Simulation summary

Q: What does r2SCAN give for an SnS-type monolayer of GeSe (at +2% strain along the zigzag axis with the other axis held, uniform polarization reversal at fixed lattice) (remark: not checked against measurements)?
A: The ferroelectric switching barrier is 477.10 meV per 4-atom cell.

Q: What does r²SCAN with half a core hole give for an O atom (neighbours Ga at 1.94 Å (which has 5 O), Zn at 1.96 Å (4 O), In at 2.21 Å (6 O), In at 2.25 Å (5 O); 2.45 Å from the defect) at an O vacancy (charge 0; the missing O was bonded to 3 In and 1 Zn; nearest metals In at 1.9 Å, In at 2.2 Å, Zn at 2.3 Å, In at 2.3 Å and Zn at 3.2 Å) in amorphous oxide with a metal composition of In:Ga:Zn = 4:2:3 (convolved with a 1 eV broadening function, energies calibrated on the observed peak of ZnO) (remark: such values missed their lab check; a learned potential made the glass; it may ionize in a larger cell)?
A: The oxygen K-edge XAS onset (0.25 Mb cross-section threshold) is 531.61 eV, the O K-edge XAS centroid (528–548 eV) is 539.03 eV, the location of the 1st of 5 maxima in the O K-edge absorption cross-section is 533.7 eV, the energy position of oxygen K-edge XANES peak 2 of 5 is 539.5 eV, the O K-edge photoabsorption peak location (no. 3 of 5) is 541.5 eV and the X-ray absorption peak energy E$_{p}$ (O K edge, 4th of 5 peaks) is 543.9 eV.

Task: estimate the rev-vdW-DF2//r²SCAN+rVV10 result for the reaction Si (adatom) + In (top layer) → Si (top layer) + In (adatom) (an adatom's exchange into the top layer) on clean InN(11-20) (1.40 nm² cell) (remark: not checked against measurements).
Answer: reaction energy (negative = exothermic) -2.34 eV and best-site reaction energy to the product, among the sites sampled -2.97 eV

Task: estimate the r²SCAN+rVV10//rev-vdW-DF2 result for the surface reaction SiF$_{3}$N(CH$_{3}$)$_{2}$(ad) → N(CH$_{3}$)$_{2}$(ad) + SiF$_{3}$(ad) on Si-terminated MoSi$_{2}$(10-11) (hexagonal phase) (remark: the same calculation in rev-vdW-DF2 missed its lab check; the saddle is mainly another motion than the bond's breaking).
Answer: activation energy from the adsorbed reactant 0.46 eV and saddle-point energy with respect to the gaseous reactant -0.09 eV

Task: estimate the r²SCAN with semicore states result for an O atom (bonded to 2 In and 2 Zn at 1.96 to 2.30 Å) in amorphous oxide with a metal composition of In:Ga:Zn = 1:1:2 (pristine structure from quench run 1) (remark: such values missed their lab check; a learned potential made the glass).
Answer: oxygen-17 quadrupolar coupling C_Q -1.89 MHz

Task: estimate the ωB97M(2)//PBE0-D3(BJ) result for the gas-phase reaction Cu(hfac)2(py) → Cu(hfac)2 + pyridine (hfac: hexafluoroacetylacetonato, py: pyridine) (remark: this method missed its lab check).
Answer: bond dissociation enthalpy at 298 K 78.9 kJ/mol

Q: What does LAK on r²SCAN geometries give for a Zn atom (neighbours O at 1.88, 1.89, 1.97 and 2.13 Å; nearest metal Ga at 2.92 Å; 4.53 Å from the defect) at an O vacancy (charge +1; the missing O was bonded to 1 Ga and 2 Zn; nearest metals Zn at 1.8 Å, Ga at 1.8 Å, Zn at 2.3 Å, Zn at 2.6 Å and Zn at 3.2 Å) in amorphous InGaZnO4 (remark: not checked against measurements; a learned potential made the glass; it may ionize in a larger cell; the isotropic part lacks core polarization; this form is never the stable one in HSE06)?
A: The isotropic HFCC of ⁶⁷Zn is 15.7 MHz, the smallest-magnitude principal value of the ⁶⁷Zn hyperfine tensor is 14.9 MHz, the ⁶⁷Zn HFC tensor principal value of intermediate magnitude is 15.2 MHz and the principal ⁶⁷Zn HFCC (largest in magnitude) is 16.9 MHz.

Task: estimate the r²SCAN on r²SCAN+rVV10 geometries result for a surface Al atom (bonded to 6 Ru and 2 Al, and to F of the adsorbate; level with the adsorbate-free surface's top heavy atom; one of 2 alike) beside reacted CF3 (split into CF (on Ru) and 2 × F (on Al and Ru)) on clean RuAl(110) surface (surface concentration Γ = 1.00 nm⁻²) (remark: other products may be lower).
Answer: Al Bader charge (ground state) 2.04 e and Q$_{Bader}$ of Al (final state, incl. core-hole charge) 0.89 e

Task: estimate the RPBE//rev-vdW-DF2 result for the reaction of adsorbed IrCl(CO)$_{3}$ with adsorbed SiH$_{3}$ to form adsorbed Ir(CO)$_{3}$ and SiH$_{3}$Cl on Ir(111) (remark: this method puts whole depositions too far uphill).
Answer: surface reaction energy ΔE, each adsorbate in its own cell 0.28 eV

Task: estimate the r2SCAN result for one extra H2O molecule (intact or dissociated into two OH groups) in amorphous In-Ga-Zn-O (In:Ga:Zn = 5:1:6) (averaged over sites bordering voids) (remark: a learned potential made the glass; not checked against measurements, and a related check on crystals missed).
Answer: total energy of the two-hydroxyl configuration minus that of the molecular configuration -0.47 eV

Task: estimate the r²SCAN+rVV10 result for the 5-cation-layer free-standing (111) slab of cubic P-43m ZrO$_{2}$ (at +1.5% biaxial strain, bare, held to its symmetry) (remark: not checked against measurements; keeps its phase only while its symmetry is held).
Answer: average bond length of 3-fold coordinated O at the surface with the higher vacuum level 2.25 Å, mean atoms-in-molecules (AIM) charge per O atom bonded to 3 cations at the face whose vacuum level lies higher -1.35 e, average bond length of 4-fold coordinated O at the surface with the higher vacuum level 2.22 Å and mean atoms-in-molecules (AIM) charge per O atom bonded to 4 cations at the face whose vacuum level lies higher -1.34 e

Task: estimate the ωB97M-V/SMD//B3LYP-D4 result for the wet-etch step in which HF in water breaks the Ge-Sn bond of the GeSn cluster model GeF$_{3}$-SnH$_{3}$ (1 M etchant, 3 more waters treated explicitly, associative channel) (remark: this method missed its lab check).
Answer: complexation free energy at 25 °C (reactant complex minus separated reactants) 31.3 kJ/mol, Gibbs energy change from the separated reactants to the first intermediate (adduct) at 25 °C 30.5 kJ/mol, ΔG(TS2, Ge–F formation + H transfer) vs. separated reactants at 25 °C 73.7 kJ/mol, Gibbs free energy of the second intermediate (adduct) relative to the separated reactants at 25 °C 55.0 kJ/mol, free energy at 25 °C of the third activated complex (cleavage of the Ge-Sn bond) with the separated reactants taken as zero 187.6 kJ/mol and ΔG(INT3) vs. separated reactants (bond broken, new group on the center, 25 °C) 175.0 kJ/mol